Calculated properties

crystal	system	method	remark	result
the reaction SiF4* → SiF3* + F* on Mo(111)	-	harmonic transition-state theory on RPBE//rev-vdW-DF2	DFT didn't follow the whole path; the reactant is unbound in this method, so this means little	lg(k_fwd/s⁻¹) at 200 °C 10.2; lg(k_fwd/s⁻¹) at 300 °C 10.6; lg(k_fwd/s⁻¹) at 400 °C 10.8
dissociation of adsorbed N₂H₄ into 2 adsorbed NH₂ on Ru(0001) at an acac precoverage of 2.5 nm⁻²	1.59 nm² cell, acac: acetylacetonate	harmonic transition-state theory on r2SCAN+rVV10//rev-vdW-DF2	the same calculation in rev-vdW-DF2 missed its lab check on clean surfaces' barriers	lg(k_fwd/s⁻¹) at 200 °C 6.2; lg(k_fwd/s⁻¹) at 300 °C 7.5; lg(k_fwd/s⁻¹) at 400 °C 8.4; log10 of the reverse rate constant in s⁻¹ at 300 °C, per site at unit coverages -6.4
the reaction Ir(MeCp)(chd)* → Ir(cyclo[CH2CHCHCHCHCH])(MeCp)* + H* on Ir(111) precovered with 3.7 NH per nm²	1.61 nm² cell, chd: 1,3-cyclohexadiene	harmonic transition-state theory on r2SCAN+rVV10//rev-vdW-DF2	the same calculation in rev-vdW-DF2 missed its lab check on clean surfaces' barriers; the barrier may be too high, as the path starts above the reactants' lowest state; the layer rearranges into a higher form than its reference, and a lower one may exist; the search may have missed a lower arrangement of the layer; may be too fast, as any rise to the separated fragments isn't counted	lg(k_fwd/s⁻¹) at 200 °C 0.4; lg(k_fwd/s⁻¹) at 300 °C 2.5; lg(k_fwd/s⁻¹) at 400 °C 4.0; log10 of the unblocked reaction probability per gas-surface encounter at 300 °C (no blocking by the layer) -5.4
CH2C(O)CHCHCHC* dissociation to CH2C(O)CCHCHC* + H* at the (211) surface of rhodium	-	harmonic transition-state theory on optB88-vdW//rev-vdW-DF2	the same calculation in rev-vdW-DF2 missed its lab check on barriers	lg(k_fwd/s⁻¹) at 200 °C 4.4; lg(k_fwd/s⁻¹) at 300 °C 6.0; lg(k_fwd/s⁻¹) at 400 °C 7.1; log10 of the reverse rate constant in s⁻¹ at 300 °C, per site at unit coverages 2.9
the reaction Co(iPr-amd)* → Co* + iPr-amd* on Co/Si-terminated CoSi2(110)	iPr-amd: N,N'-diisopropylacetamidinate	harmonic transition-state theory on rev-vdW-DF2	this method missed its lab check on barriers	lg(k_fwd/s⁻¹) at 200 °C 8.5; lg(k_fwd/s⁻¹) at 300 °C 9.1; lg(k_fwd/s⁻¹) at 400 °C 9.6; log10 of the reverse rate constant in s⁻¹ at 300 °C, per site at unit coverages 6.1